SevenNet-0+D3(BJ) (machine-learned potential) predicts that a two-dimensional (2D) nanosheet of Bi₃SbS₂Te₄ (Cm, #8) (2-layer) has a cleavage energy of 0.42 J/m2.

LAK gives Na₄TiO₄ (P1̄, #2) a computed band gap of 3.85 eV.

DFT (PBEsol) predicts that a (010)-oriented In₂AlP₃ surface (Imm2, #44) (slab thickness = 12.2 Å) has a surface energy of 0.71 J/m2.

PBE0@PBE gives a (001)-oriented BaSeS₃ surface (P2₁/m, #11) (slab thickness = 6.8 Å) a computed smallest direct gap of 2.989 eV.

MACE-MPA-0 (machine-learned potential) predicts that a neutral Cu vacancy in L10 NiCu (P4/mmm) (32-atom cell, Ni-rich) has a formation energy of 1.57 eV.

r2SCAN meta-GGA gives a neutral silicon monovacancy (site 1 of 4) in Si₄CGe₃ (Cm, #8) (simulation box of 32 atoms) a density of states within about 0.4 eV of the Fermi level of 0.172 states/eV per atom.

DFT (PBE) gives a two-dimensional (2D) nanosheet of TlF-I (P4/nmm, #129) (2-layer) an electron affinity of 2.19 eV.

RPBE gives CsYCdTe₂Se (Cmcm, #63) an electron effective mass of 0.37 m_e.

r2SCAN meta-GGA predicts that a (110)-oriented CaB₆ surface (Pm3̄m, #221) (slab thickness = 14.6 Å) has a mean distance to the nearest neighbour of 1.856 Å, a distance between the film's outermost nuclei of 13.42 Å and a shortest distance between two atoms of 1.635 Å.

DFT (PBE) gives a (101)-oriented L10 CoPt surface (slab thickness = 10.9 Å) a work function of 5.16 eV.

r2SCAN meta-GGA predicts that CdZn₂Te₃ (P3m1, #156) has a lattice constant a of 4.419 Å and a lattice constant c of 10.90 Å.

r2SCAN meta-GGA predicts that the (110) surface of Li (Fm-3m) (10.7 Å film) has a density of states within about 0.2 eV of the Fermi level of 0.478 states/eV per atom.

DFT (PBEsol) predicts that a (112̄0)-oriented ZnSnN₂ surface (P3m1, #156) (slab thickness = 6.8 Å) has an electron affinity of 5.09 eV.

PBE+D3 predicts that a (100) surface slab of InGa₂P₂As (approximately 8 Å thick, indexed in the ordered unit cell, with Sb on the outermost As sites) has an electron affinity of 3.81 eV.

DFT (PBEsol) predicts that Ni2B (I4/mcm) has a density of states within about 0.4 eV of the Fermi level of 0.657 states/eV per atom.

DFT-LDA predicts that a (110)-oriented Fe₃NiB₂ surface (Fmm2, #42) (slab thickness = 7.0 Å) has a magnetic moment of 0.92 μB/atom.